Simulation summary

- Mo2ScO7F (P2/c), conduction-band electrons: HSE06 with spin–orbit coupling Seebeck coefficient α for a doping density of 1e+18/cm³ at 300 K -601 uV/K, Seebeck coefficient α for a doping density of 1e+19/cm³ at 300 K -403 uV/K, Seebeck coefficient α for a doping density of 1e+20/cm³ at 300 K -206 uV/K, Seebeck coefficient α for a doping density of 1e+21/cm³ at 300 K -38 uV/K
- neodymium zinc germanide Nd2Zn6Ge3 (P-62m), conduction-band electrons: r2SCAN with spin–orbit coupling (remark: The undoped crystal's own electrons and holes change the coefficient by 10 μV/K or more up to 10²¹ per cm³ at 300 K, up to 10²¹ at 600 K and up to 10²¹ at 900 K, and the second set's often at heavier doping and lower temperature too. Those values hang on the overlap, and on giving electrons and holes the same relaxation time. r2SCAN can close a real gap) Seebeck coefficient α for a doping density of 1e+18/cm³ at 300 K -17 uV/K, Seebeck coefficient α for a doping density of 1e+19/cm³ at 300 K -17 uV/K, Seebeck coefficient α for a doping density of 1e+20/cm³ at 300 K -18 uV/K, Seebeck coefficient α for a doping density of 1e+21/cm³ at 300 K -14 uV/K
- magnesium molybdenum sulfide MgMo3S4 (P-1), holes: HSE06 with spin–orbit coupling Seebeck coefficient α for a doping density of 1e+18/cm³ at 300 K 618 uV/K, Seebeck coefficient α for a doping density of 1e+19/cm³ at 300 K 421 uV/K, Seebeck coefficient α for a doping density of 1e+20/cm³ at 300 K 235 uV/K, Seebeck coefficient α for a doping density of 1e+21/cm³ at 300 K 89 uV/K
- potassium niobate (KNbO3) (Amm2), holes: HSE06 with spin–orbit coupling Seebeck coefficient α for a doping density of 1e+18/cm³ at 300 K 710 uV/K, Seebeck coefficient α for a doping density of 1e+19/cm³ at 300 K 512 uV/K, Seebeck coefficient α for a doping density of 1e+20/cm³ at 300 K 316 uV/K, Seebeck coefficient α for a doping density of 1e+21/cm³ at 300 K 129 uV/K
- intermetallic HoPdBi (F-43m), conduction-band electrons: DFT-HSE06 Seebeck coefficient α for a doping density of 1e+18/cm³ at 300 K -289 uV/K, Seebeck coefficient α for a doping density of 1e+19/cm³ at 300 K -262 uV/K, Seebeck coefficient α for a doping density of 1e+20/cm³ at 300 K -171 uV/K, Seebeck coefficient α for a doping density of 1e+21/cm³ at 300 K -47 uV/K
- C4H7ClN2Na2O4S (Imma), electrons: HSE06 with spin–orbit coupling Seebeck coefficient α for a doping density of 1e+18/cm³ at 300 K -618 uV/K, Seebeck coefficient α for a doping density of 1e+19/cm³ at 300 K -420 uV/K, Seebeck coefficient α for a doping density of 1e+20/cm³ at 300 K -222 uV/K, Seebeck coefficient α for a doping density of 1e+21/cm³ at 300 K -54 uV/K
- TaCu3TeSe2S (Cm), holes: r2SCAN with spin–orbit coupling Seebeck coefficient α for a doping density of 1e+18/cm³ at 300 K 427 uV/K, Seebeck coefficient α for a doping density of 1e+19/cm³ at 300 K 237 uV/K, Seebeck coefficient α for a doping density of 1e+20/cm³ at 300 K 102 uV/K, Seebeck coefficient α for a doping density of 1e+21/cm³ at 300 K 57 uV/K
- thortveitite-type magnesium pyroarsenate, conduction-band electrons: r2SCAN with spin–orbit coupling Seebeck coefficient α for a doping density of 1e+18/cm³ at 300 K -383 uV/K, Seebeck coefficient α for a doping density of 1e+19/cm³ at 300 K -194 uV/K, Seebeck coefficient α for a doping density of 1e+20/cm³ at 300 K -59 uV/K
- NiRhP (P4/nmm), holes: r2SCAN with spin–orbit coupling (remark: The undoped crystal's own electrons and holes change the coefficient by 10 μV/K or more up to 10²¹ per cm³ at 300 K, up to 10²¹ at 600 K and up to 10²¹ at 900 K, and the second set's often at heavier doping and lower temperature too. Those values, of which some even have their sign reversed, hang on the overlap, and on giving electrons and holes the same relaxation time. r2SCAN can close a real gap) Seebeck coefficient α for a doping density of 1e+18/cm³ at 300 K -6 uV/K, Seebeck coefficient α for a doping density of 1e+19/cm³ at 300 K -6 uV/K, Seebeck coefficient α for a doping density of 1e+20/cm³ at 300 K -6 uV/K, Seebeck coefficient α for a doping density of 1e+21/cm³ at 300 K -6 uV/K
- CsCl-type rubidium bromide (Pm-3m), conduction-band electrons: r2SCAN with spin–orbit coupling Seebeck coefficient α for a doping density of 1e+18/cm³ at 300 K -350 uV/K, Seebeck coefficient α for a doping density of 1e+19/cm³ at 300 K -165 uV/K, Seebeck coefficient α for a doping density of 1e+20/cm³ at 300 K -46 uV/K
- niobium iron antimonide half-Heusler, holes: r2SCAN with spin–orbit coupling (remark: The undoped crystal's own electrons and holes change the coefficient by 10 μV/K or more up to 10¹⁸ per cm³ at 600 K and up to 10¹⁹ at 900 K, and the second set's often at heavier doping and lower temperature too. Those values, of which some even have their sign reversed, hang on the gap, and on giving electrons and holes the same relaxation time. HSE06 gives these bands a gap of 1.25 eV) Seebeck coefficient α for a doping density of 1e+18/cm³ at 300 K 676 uV/K, Seebeck coefficient α for a doping density of 1e+19/cm³ at 300 K 478 uV/K, Seebeck coefficient α for a doping density of 1e+20/cm³ at 300 K 283 uV/K, Seebeck coefficient α for a doping density of 1e+21/cm³ at 300 K 112 uV/K
- potassium copper phosphide K3Cu3P2 (R-3m), conduction-band electrons: HSE06 with spin–orbit coupling Seebeck coefficient α for a doping density of 1e+18/cm³ at 300 K -505 uV/K, Seebeck coefficient α for a doping density of 1e+19/cm³ at 300 K -309 uV/K, Seebeck coefficient α for a doping density of 1e+20/cm³ at 300 K -133 uV/K, Seebeck coefficient α for a doping density of 1e+21/cm³ at 300 K -43 uV/K